Simulation summary

MgAgAl₄ (space group C2/m, monoclinic), +2.4% biaxial strain in the (001) plane, other dimensions held
functional: mBEEF
N(E) within ~0.2 eV of EF: 0.353 states/eV per atom
energy difference ΔE with respect to the unstrained lattice: 10.15 meV/atom
average in-plane normal stress (+ tensile, − compressive): 3.682 GPa

Sc₂IrCu (space group Fm-3m, cubic)
functional: LAK
N(E) within ~0.2 eV of EF: 0.545 states/eV per atom
average electron speed at the Fermi level: 5.059 10⁵ m/s

Cr₂N (space group P6₃/mmc, hexagonal)
functional: r2SCAN-L
N(E) within ~0.2 eV of EF: 1.059 states/eV per atom

NbRu₃ (space group Pm-3m, cubic), on the lattice of NbNi3
functional: DFT-PBEsol
N(E) within ~0.2 eV of EF: 0.848 states/eV per atom
average electron speed at the Fermi level: 6.217 10⁵ m/s